Formula	Space group	Theory	Frequency of the lowest Γ-point optical mode (negative values denote imaginary frequencies) [cm^-1]
MnFe2PtNi12	R-3m	PET-OMat-S (machine-learned potential)	86.62
MoSn2	P6422	MACE-MPA-0 (machine-learned potential)	66.32